First-principles data

When VZn3Ga3 [R-3m] is calculated with PET-MAD-S 1.6 (machine-learned potential), the bulk modulus is 93 GPa.

We ran MACE-MPA-0 (machine-learned potential) on Ag2Sn2SiGeSe8 [C2, no. 5] and found that its bulk modulus is 17 GPa.

We ran rigid-ion Morse (force field) on BaAl2O4 [C2, no. 5] (remark: doubtful: the cell is unstable against strain in DFT) and found that its bulk modulus is 86 GPa.

We ran PET-MAD-S 1.6 (machine-learned potential) on Nb2Sn3Pb [Fdd2, no. 43] and found that its bulk modulus is 90 GPa.

We ran MACE-MPA-0+D3(BJ) (machine-learned potential) on NaHg2GaO4 [I-42m] and found that its bulk modulus is 74 GPa.

We ran HSE06+D3 on BeS [P-3m1, no. 164] and found that its bulk modulus is 40 GPa. Experimentally, BeS (F-43m) has a bulk modulus of 105 GPa.

When Pd2AuCu2 [C2/m, no. 12] is calculated with GGA-PBEsol, the bulk modulus is 183 GPa.

We ran SevenNet-0 (machine-learned potential) on RuIrO4 [I41md, no. 109] and found that its bulk modulus is 238 GPa.